Simulation summary

HSE06 on r2SCAN+rVV10 geometries gives Y impurity replacing Hf at the 180° DW on (110) in the polar o-phase (Pca2_1) of Hf0.5Zr0.5O2 (with the tetragonal pattern reversed and the polar layers in register, cations ordered in planes that alternate along c, charge -1, defect at (0.5, 0.5, 0) of the non-polar parent's cell, one defect per 74 Å² of wall, wall moving with oxygen crossing the cation plane) (remark: not checked against measurements; depends on the cell's width; uncorrected for its images' field, which can attract the wall) an energy barrier for the domain wall to step through the defect in the easier direction of 0.253 eV, an energy barrier for the domain wall to step through the defect in the harder direction of 0.403 eV, an Ea for domain-wall motion past the defect (overall, easy direction) of 0.392 eV and a ΔE_barrier for the DW to pass the defect, overall, harder direction of 0.411 eV.
r2SCAN+rVV10 predicts that one HCl molecule in amorphous hydrogenated carbon (a-C:H) containing 36 at.% hydrogen (C96H54 model) (remark: not checked against measurements; the glass is a bond-switching model; for the intact gas, which may also react with the glass) has a solution energy E_sol at the lowest-energy site (gas-phase reference, negative = bound, median over 5 simulation cells) of -0.49 eV and a dissolution energy at the most favorable site including zero-point energy (referenced to the free gas, negative for binding, median across 5 cells) of -0.45 eV.
PBE0-D3(BJ)//ωB97X-D3(BJ) predicts that the gas-phase bond fission of TiF2 yielding TiF + F (remark: not checked against measurements) has a bond cleavage energy at 0 K of 6.26 eV.
binary-encounter-Bethe (BEB) theory on Hartree-Fock orbitals with an ωB97M-V threshold predicts that gaseous SeCl4 (name: selenium tetrachloride) (remark: not checked against measurements) has a total ionization cross section at an incident electron energy of 12 eV of 0.231 Å², a total ionization cross section at an incident electron energy of 15 eV of 1.86 Å², a total ionization cross section at an incident electron energy of 20 eV of 5.58 Å², a total ionization cross section at an incident electron energy of 30 eV of 10.7 Å², a total ionization cross section at an incident electron energy of 50 eV of 14.8 Å² and a total ionization cross section at an incident electron energy of 70 eV of 15.5 Å².
LAK ΔSCF on r2SCAN geometries gives an O atom (neighbours In at 2.15 Å (which has 5 O), In at 2.15 Å (5 O), In at 2.18 Å (5 O), In at 2.41 Å (5 O)) in amorphous In2O3 (a-In2O3) (quenched sample no. 2, free of defects) (remark: not checked against measurements; a learned potential made the glass) an O 1s core-level shift (CLS) from the mean O binding energy in the pristine film of 0.03 eV.
HISS gives a regular Al-O bond near the interface of orthorhombic Hf0.5Zr0.5O2(100) on amorphous Al2O3 (1.1 Å into the amorphous Al2O3 from interface 1, total charge 0, reaction: Al-O + H2 → Al-H + H-O) (remark: one path at one site in one model; not checked against measurements) an ETS − EIS of 0.70 eV, a back-reaction barrier, Eb,rev of 0.56 eV and a reaction energy ΔEr (EFS − EIS) of 0.13 eV.
transition-state theory on ωB97M-V//r2SCAN+rVV10 predicts that the reaction O-H* + Ru(tmm)(CO)3 → O-Ru(CO)3(tmm·H)* (Ru(tmm)(CO)3 = tricarbonyl(trimethylenemethane)ruthenium) at a full inhibitor layer of trimethoxy(propyl)silane (bound by Si(nPr)(OMe)3 + H* → SiC5H13O2* + CH4O; 2.5 per nm²), less one molecule per cell, on non-crystalline HfO2 with 6.7 surface OH groups per square nanometer (in-plane cell area 1.19 nm², pressure of the gas 10 Pa) (remark: not checked against measurements; one patch of a glass that a learned potential made; with estimated vibrations) has an Arrhenius activation energy at 250 °C, relative to the adsorbed state of 1.64 eV, a log10 of the rate constant from the adsorbed state in s⁻¹ at 250 °C of -3.9 and a decadic logarithm of the reaction probability per incident molecule at 250 °C of -15.5.
B3LYP-D4/C-PCM predicts that the second transition state in the aqueous cleavage of the Si-Si bond of SiH2-Si on an edge of a ten-atom cage cut from silicon and capped with H, as on a (100) face (a cluster model of silicon) by OH⁻ (3 further explicit waters, etchant at 1 mol/L, associative path; at this point: Si-Si breaks) has an internuclear distance of the scissile Si–Si bond to the leaving group of 2.504 angstrom and a magnitude of the imaginary vibrational frequency of 79 1/cm.
ωB97X-D3(BJ) gives gaseous SnCl3(OSiH3)⁻ (doublet, anion of: trichloro(siloxo)tin) a distance from the Sn centre to the nearest ligand Cl atom of 2.394 angstrom, a largest Sn–Cl separation between centre and ligand of 2.502 angstrom, a Sn–O interatomic distance of 1.981 angstrom, a smallest ∠(Cl–Sn–Cl) of 102 degrees, a largest Cl–Sn–Cl bond angle of 151 degrees and a min ∠Cl-Sn-O of 93 degrees.
B3LYP-D4/C-PCM gives the first transition state in the aqueous cleavage of the Si-N bond of Si(NH2)2F-NHSiH3 (a cluster model of silicon nitride) by water (3 further explicit waters, in pure water, associative path; at this point: Si-O forms) a d(Si–N) for the bond to the leaving group of 1.720 angstrom, a magnitude of the imaginary vibrational frequency of 96 1/cm, a r(Si–O, forming) of 2.427 angstrom and an angle θ between the incipient bond and the bond to the leaving group (LG) of 82 degrees.
ωB97M-V//ωB97X-D3(BJ) gives the gas-phase dissociative electron attachment e⁻ + GaCl2(AsH3) → GaCl(AsH3)⁻ + Cl (remark: not checked against measurements) a thermochemical reaction threshold ΔE(0 K) of 1.97 eV.
r2SCAN+rVV10 gives Cd-doped tetragonal (P42/nmc) Hf0.5Zr0.5O2 with Cd on 3.12% of cation sites and compensating vacancies on 1.56% of O sites (cell and ions relaxed to zero stress, single Zr16Hf15CdO63 SQS cell) (remark: not checked against measurements) a mean optical dielectric constant of 4.91.
rev-vdW-DF2 gives the fragmentation of surface-bound SiHN(CH3)2 into N(CH3)2 and SiH adsorbates on ZrSi2(021) (Si as the terminating layer, unit cell edges c < a < b) (remark: this method missed its lab check) an activation barrier relative to the adsorbed reactant of 0.34 eV.
B2GP-PLYP-D3(BJ)//ωB97X-D3(BJ) gives the dissociative (e,2e) reaction of gas-phase CO(OH)2 leading to neutral C(OH)2 and the O⁺ ion (parent molecule: carbonic acid) (remark: this method's mean absolute error is over its lab check's limit) a thermochemical reaction threshold ΔE(0 K) of 20.34 eV.
r2SCAN+rVV10 predicts that the reaction Ga(acac)2* + F* + Sn(acac)2(g) → Ga(acac)3* + SnF(acac)(g) at a top Ga atom (originally bonded to 5 F) on non-crystalline GaF3 (lateral cell area of 1.39 nm²) (remark: not checked against measurements; a state may be metastable; crowded by its periodic images; one site of one small amorphous model) has a ΔE of ligand uptake of -0.01 eV.
DD-r2SCAN gives an O vacancy (VO) in monoclinic HZO (space group Pc) (2Hf+2Zr-coordinated O site (mean 2.19 Å), net spin polarization 1 μB in the +1 charge state and 0 μB in the 0 charge state, +1 state taken in its metastable configuration) (remark: such values missed their lab check) a classical (Franck-Condon) emission energy for radiative electron capture at charge +1 of 1.10 eV and a vertical excitation energy from the defect level to the CBM, initial charge state 0 of 3.08 eV.
r2SCAN+rVV10 gives initially clean Ge(100)-p(2×2) with buckled dimers after adsorption of 9.4 Br atoms per nm² (lateral cell area of 1.28 nm²) (remark: a rebuilt layer, which a real surface needn't reach; this method missed its lab check on level shifts) a change in vacuum level on surface modification, aligned to the potential in the slab interior of 1.20 eV.
rev-vdW-DF2 predicts that the H-transfer step from adsorbed CH3C(CH3)NH2 to the Rh(111) surface, CH3C(CH3)NH2* → CH3C(CH2)NH2* + H* (remark: this method missed its lab check) has an activation barrier relative to the adsorbed reactant of 0.57 eV.
rev-vdW-DF2//r2SCAN+rVV10 gives bis(ethylbenzene)molybdenum adsorbed on a full inhibitor layer of trimethoxy(propyl)silane (bound by Si(nPr)(OMe)3 → SiC5H13O2* + CH2O* + ½ H2; 2.0 per nm²), less one molecule per cell, on bare Mo(110) slab (lateral cell area: 1.54 nm²) (remark: not checked against measurements) a molecular adsorption energy (negative if bound) of -1.08 eV.
PBEsol on rescaled r2SCAN geometries gives an extra Cl atom in amorphous Ta4N5 (in one cell, at the highest saddle of the easiest endless path, with nearby atoms Ta 2.36, N 2.38, N 2.43, N 2.52, N 2.52, Ta 2.58, Ta 2.63, Ta 2.99 Å away, without zero-point energy) (remark: not checked against measurements; a most stable site has a host atom moved to another place, and a lower one may have been missed; for H in metallic glasses such barriers are mostly above the measured ones; a learned potential made the glass) an energy barrier to diffusion E_diff of 3.30 eV.
harmonic transition-state theory on optB88-vdW//rev-vdW-DF2 gives the reaction CH3N(C)CH2CN(CH3)CH3* + O* → CH3N(C)CH2CN(CH2)CH3* + OH* on Ni(111) (remark: the same calculation in rev-vdW-DF2 missed its lab check on barriers) a log10 of the forward rate constant in s⁻¹ at 200 °C, per site at unit coverages of 0.0, a log10 of the forward rate constant in s⁻¹ at 300 °C, per site at unit coverages of 2.5, a log10 of the forward rate constant in s⁻¹ at 400 °C, per site at unit coverages of 4.2 and a log10(k_rev/s⁻¹) at 300 °C, per site at unit coverages of 3.4.
transition-state theory with Eckart tunneling on r2SCAN-D4//ωB97X-D3(BJ) gives NbF5 + HN(CH3)2 → Nb(N(CH3)2)F4 + HF (protonolysis, gas phase) (remark: the same calculation in ωB97M-V missed its lab check on rates; the pair may be trapped as a complex) a log10 of the bimolecular rate constant in cm³/(molecule·s) at 100 °C (high-pressure limit) of -19.5, a log10 of the bimolecular rate constant in cm³/(molecule·s) at 200 °C (high-pressure limit) of -18.2, a log10 of the bimolecular rate constant in cm³/(molecule·s) at 300 °C (high-pressure limit) of -17.3 and a log10 of the bimolecular rate constant in cm³/(molecule·s) at 400 °C (high-pressure limit) of -16.7.
HSE06 on r2SCAN+rVV10 geometries gives a free-standing (100) film of 6 cation layers cut from monoclinic (P21/c) ZrO2 (with 2 NH3 taken up on each face per 28 Å² cell) (remark: this method missed its lab check; sensitive to the arrangement of H; the k-mesh can miss a band edge) a mean bulk-based ionization potential (IP) of the top and bottom surfaces of 5.14 eV.
HSE gives polar orthorhombic HfO2 (space group Pca2_1) with 6.25% of the cations replaced by La and 6.25% by Ta (cell and ions relaxed to zero stress, single Hf28La2Ta2O64 SQS cell) (remark: not checked against measurements) a calculated bandgap energy (counting any defect levels) of 5.36 eV.